At the HSE06-D3(BJ)//r2SCAN+rVV10 level, the reaction Al(NMe2)2* + F* → Al vacancy + AlF(NMe2)2(g) at a top Al atom (originally bonded to 3 F and 3 O) on fluorinated α-Al2O3(0001), with 10.2 F per nm² (in a rebuilt form of the surface, 1.37 nm² cell) (remark: not checked against measurements; the starting site has a lower form; the surface has many rebuilt forms, and lower ones may exist) shows a desorption energy of the volatile etch product of 6.10 eV.

According to PBEsol (partly with r2SCAN force constants) + T-matrix, a substitutional aluminum impurity at the boron site (Al_B) in c-boron nitride (neutral charge state) (remark: not checked against measurements) has a ν_res for phonon scattering of 10 THz.

According to B2GP-PLYP-D3(BJ)//ωB97X-D3(BJ), the gas-phase dissociative ionization e⁻ + HfCl2(OiPr) → HfCl(OiPr) + Cl⁺ + 2 e⁻ (remark: not checked against measurements; the spin-orbit correction may lower a closed shell slightly too much) has a thermochemical threshold at 0 K of 17.99 eV.

At the ωB97M-V/SMD//B3LYP-D4 level, the first TS in the Si-N bond-breaking reaction of HF₂⁻(aq) with the SiCN model cluster Si(OH)₃-N(CH₃)₂ (3 further explicit waters, etchant at 1 mol/L, associative path; at this point: Si-F forms) shows a Si–N(leaving group) Wiberg bond index of 0.48, a central Si atomic charge (IAO) of 1.88 e, an intrinsic atomic orbital (IAO) charge of the departing nitrogen of -0.49 e and a Wiberg bond index of the forming Si–F bond of 0.16.

According to r2SCAN+rVV10, a free-standing (101) film of 5 cation layers cut from tetragonal (P42/nmc) Hf0.5Zr0.5O2 (indexed on a 3.6 × 3.6 × 5.2 Å cell, Hf and Zr in alternate planes, with 1 HCl taken up on each face per 45 Å² cell) (remark: not checked against measurements) has a mean bond distance for surface chlorine with 1 nearest-neighbour cation of 2.44 angstrom, a mean QTAIM charge of surface chlorine bonded to 1 cation of -0.67 e, an average bond length of 3-fold coordinated surface O of 2.15 angstrom, an average Bader charge of surface O_3c of -1.32 e, an average bond length of 4-fold coordinated surface O of 2.21 angstrom and an average Bader charge of surface O_4c of -1.33 e.

At the r2SCAN+rVV10 level, the reaction Al* + 3 F* + 2 Ga(NMe2)3(g) → Al vacancy + AlF(NMe2)2(g) + 2 GaF(NMe2)2(g) at a top Al atom (originally bonded to 5 F) on α-AlF3(01-12) at its fivefold site (1.92 nm² cell) (remark: this method missed its lab check on which materials etch) shows an overall energy of reaction per atom etched of 6.24 eV.

According to PBEsol + Boltzmann transport with electron-phonon scattering, CrB-type YGe (lattice parameters ordered b > a > c) (remark: the same calculation in r2SCAN missed its lab check on Hall coefficients for a constant mean free path; so anisotropic that a polycrystal's value can lie far from the mean) has a weak-field ordinary Hall coefficient at 295 K with the magnetic field along the a axis of 0.279 ×10⁻¹⁰ m³/C, an ordinary low-field Hall coefficient R_H for B ∥ b at 295 K (negative for electrons) of 4.88 ×10⁻¹⁰ m³/C, a weak-field ordinary Hall constant at 295 K for a c-axis field (positive if hole-like) of 10.8 ×10⁻¹⁰ m³/C, a directionally averaged low-field Hall coefficient R_0 at T = 295 K of 5.31 ×10⁻¹⁰ m³/C and a μ_Hall (295 K, e-ph scattering only, from direction-averaged quantities) of 21 cm²/Vs.

At the r²SCAN level, an In atom (bonded to 5 O; 3.32 Å from the defect) at interstitial H (charge -1; as a hydroxyl; nearest metals In at 2.4 Å, Zn at 2.5 Å, In at 2.5 Å, In at 2.8 Å and In at 2.9 Å) in a-InGaZnO (In:Ga:Zn = 4:1:1) (remark: not checked against measurements; a learned potential made the glass; metals trap two of the electrons, and in HSE06 such forms are almost never as stable as charge +1; includes a lasting rearrangement of the glass; without the cell's charged background, about 0.2 eV higher per unit of positive charge; with the core hole its sign may differ) shows an initial-state indium 1s core-electron binding energy minus its mean value in the film without defects of -0.25 eV and an initial-state In 1s core-level shift (CLS) from the same atom's binding energy in the pristine structure of -0.11 eV.

According to PBEsol on rescaled r2SCAN cells, Hf₄₁Si₁₁N₄₈, amorphous phase (spin-restricted) (remark: not checked against measurements; a learned potential made the glass) has a density of 10.03 g/cm³.

According to r2SCAN with a full core hole, an O atom (neighbours Zn at 1.94 Å (which has 4 O), In at 2.07 Å (6 O), In at 2.18 Å (6 O), In at 2.34 Å (6 O); 3.59 Å from the defect) at an O vacancy (charge +2; the missing O was bonded to 2 Ga and 1 Zn; nearest metals Zn at 1.9 Å, Ga at 2.1 Å, Ga at 2.7 Å, In at 3.6 Å and Ga at 3.8 Å) in amorphous InGaZnO4 (1 eV broadening, energy scale calibrated to ZnO's measured peak) (remark: such values missed their lab check; a learned potential made the glass; includes a lasting rearrangement of the glass) has an O K-edge XANES onset energy at σ = 0.25 Mb of 531.67 eV, an absorption-weighted mean photon energy ⟨E⟩ at the O K edge from 528 to 548 eV of 538.60 eV, an E_peak (O K-edge XAS, peak 1 of 4) of 533.5 eV, an energy position of oxygen K-edge XANES peak 2 of 4 of 537.5 eV, an energy position of peak 3 of 4 in the O K-edge absorption spectrum of 540.3 eV and a position of the 4th of 4 absorption peaks at the O K edge of 546.6 eV.

At the ωB97X-D3(BJ) level, gaseous HfF4(C2H4) (name: (ethylene)tetrafluorohafnium) shows a largest F–Hf–F bond angle of 117 degrees.

According to B2GP-PLYP-D3(BJ)//ωB97X-D3(BJ), the gas-phase dissociation AlH(nBu) → Al(nBu) + H (remark: not checked against measurements) has a bond strength (BDE, 0 K) of 1.99 eV.

According to B3LYP-D4/C-PCM, the first transition state in the aqueous cleavage of the Si-O bond of Si(CH3)2(OH)-OH (a cluster model of a low-k organosilicate) by F⁻ (3 further explicit waters, etchant at 1 mol/L, associative path; at this point: Si-F forms) has a Si–O(leaving group) distance of 1.697 angstrom, an imaginary frequency magnitude of 147 1/cm, a d(Si–F) of the forming bond of 2.254 angstrom and an angle between the incoming and leaving groups at the reaction center of 77 degrees.

At the ωB97M-V//ωB97X-D3(BJ) level, gaseous HfHCl3 (name: trichlorohydridohafnium) shows a cation relaxation energy (E_relaxed − E_neutral geometry) of -1.01 eV and a negative-ion energy change on relaxing from the neutral's geometry of -0.45 eV.

According to PBEsol ΔSCF on r2SCAN+rVV10 geometries, an N atom (bonded to 2 C, and to W of the surface) of intact adsorbed 1,2,4-triazole on adsorbate-free W(110) (surface coverage 0.88 nm⁻²) (remark: not checked against measurements) has a core-level N 1s binding-energy shift (relative to N bonded to 2 C in gaseous triazole, after adding the adsorbate-free surface's work function) of -1.83 eV.

At the optB86b-vdW level, the ML PtSe₂/ML Ga₂S₃ vdW heterostructure (Ga₂S₃ in the polar α-In₂Se₃ phase) (cells: 1×1 on 1×1, strained to fit: polar layer, polar-layer dipole: from away (initial) to toward PtSe₂ (final)) (remark: not checked against measurements) shows a ΔE/A of 2.21 meV/Å^2, an electrostatic potential step change, top minus bottom vacuum of 2.435 V and a shift in mean atomic-site electrostatic potential of PtSe₂ with respect to that of the polar layer of 1.105 V.

At the r2SCAN-D4//ωB97X-D3(BJ) level, gaseous Ni(OMe)⁻ (triplet, anion of: methoxonickel) (remark: the singlet is spin-contaminated, so the true gap is probably about twice this; a ground state's spin is unsure) shows a S–T gap E_singlet − E_triplet (without ZPVE) of 0.26 eV.

According to transition-state theory on optB88-vdW//r2SCAN+rVV10, the reaction Ru(tmm)(CO)3 → Ru(tmm)(CO)2* + CO (Ru(tmm)(CO)3 = tricarbonyl(trimethylenemethane)ruthenium) at a full inhibitor layer of CF3COOH (bound by CF3COOH + OH* → C2O2F3* + H2O; 3.4 per nm²), less one molecule per cell, on amorphous SiO₂ with 4.1 OH/nm² (supercell area 1.45 nm², p_gas = 10 Pa) (remark: not checked against measurements; an unconfirmed saddle; one patch of a glass that a learned potential made; the slab has a lower form; with estimated vibrations) has a log10 of net reaction events per site per second at 150 °C, disregarding competing reactions of -13.8, a log10 of net reaction events per site per second at 250 °C, disregarding competing reactions of -11.5 and a log10 of net reaction events per site per second at 350 °C, disregarding competing reactions of -9.9.

At the TASK level, a Si dangling bond back-bonded to three C atoms near the interface of SiO₂ on the polar (0001) and (000-1) faces of 4H-SiC (0.8 Å inside 4H-SiC from interface 1, SiO₂/4H-SiC on the (0001) Si face) (remark: one site in one model; one charge is only metastable; the same calculation in HSE06 failed its lab check) shows a thermodynamic transition level ε(0/-1) relative to the 4H-SiC valence band maximum of 2.97 eV.

According to PBE0-D3(BJ)//ωB97X-D3(BJ), the gas-phase ion-pair dissociation e⁻ + SeHBr → SeBr⁺ + H⁻ + e⁻ (remark: not checked against measurements) has a thermochemical threshold at 0 K of 11.36 eV.

According to r2SCAN ΔSCF on r2SCAN+rVV10 geometries, a surface O atom (bonded to Si; accepting 2 H bonds from O; level with the adsorbate-free surface's top heavy atom) beside reacted 1,3-dimethylimidazol-2-ylidene (turned into C5H9N2 (with H from the slab, with no bond to the surface)) on 4H-SiC(0001):OH (all top Si atoms singly terminated) (surface coverage 1.02 nm⁻²) (remark: an idealized termination; other products may be lower) has an O 1s binding energy (referenced to the vacuum level of the adsorbate-free surface, calibrated to one measured line) of 534.01 eV.

According to r²SCAN, Ru at the Mo(110)/β-Si₃N₄(0001) coincidence interface (areal solute density 1/1.05 nm⁻², commensurate 15:2 surface cells, θ = 19.5°, ε(Si₃N₄) = 3.6%, 1.5%) (remark: this method missed its lab check; an idealized interface, with no sites tried inside the Si3N4; the fracture surfaces are metastable) has a solute-induced change in the work of separation per solute atom in the Rice-Wang model, solute on the Mo side after fracture (negative = embrittling) of 0.75 eV and a W_sep(segregated) − W_sep(clean), solute on the Mo free surface of 0.11 J/m2.

According to HSE06-D3(BJ)//r2SCAN+rVV10, the reaction Co(hfac)* + Hhfac(g) → Co(hfac)2* + H* (on O) at a top Co atom (originally bonded to 5 O) on (100)-oriented CoO with a clean surface (cell area 1.42 nm²) (remark: not checked against measurements; crowded by its periodic images) has a reaction energy of the ligand's uptake of -1.26 eV.

At the DD-r2SCAN level, a substitutional antimony impurity at the nitrogen site (Sb_N) in β-trisilicon tetranitride (N site surrounded by 3 Si atoms averaging 1.74 Å away, m_tot(q = +2) = 0 μB, m_tot(q = +1) = 1 μB, q = +2 not in its ground-state configuration) (remark: it has rearranged away from the named sites; one charge is never the lowest (negative U); such values missed their lab check) shows a vertical emission energy for radiative electron capture at charge state +2 of 3.31 eV, a vertical optical transition energy for electron ionization at q = +1 of 5.89 eV, a vertical photoluminescence energy for hole capture at charge +1 of 1.06 eV and a vertical optical ionization energy, hole to the valence band, initial charge state +2 of 3.64 eV.